Task: estimate the r2SCAN+rVV10 result for the etch reaction MgO(s) + 2 HCOOH(g) → Mg(HCOO)2(g) + H2O(g) of bulk solid MgO [Fm-3m].
Answer: energy of the overall reaction per atom removed 1.04 eV

Task: estimate the HSE06-D3(BJ)//r2SCAN+rVV10 result for the etch reaction CoCl2(s) + en(g) → CoCl2(en)(g) (en = ethylenediamine) of bulk CoCl2 [R-3m] (remark: only r2SCAN+rVV10 has a lab check's verdict).
Answer: energy of the overall reaction per atom removed 0.20 eV